Formula, Case, Functional, Shortest Rh–B bond length between adsorbate and surface [Å], Minimum Rh-Rh bond length between adsorbate and surface [Å], Shortest C–Rh bond length between adsorbate and surface [Å], Longest Rh–C bond in the adsorbed species [Å], Longest C–O bond in the adsorbed species [Å], Longest Rh–O bond in the adsorbed species [Å]
Rh(hfac)(CO)2 adsorbed on Rh(211) precovered with 11.2 B per nm², "1.78 nm² cell, hfac: hexafluoroacetylacetonate", rev-vdW-DF2, 2.11, 2.65, 1.94, 2.09, 1.32, 2.18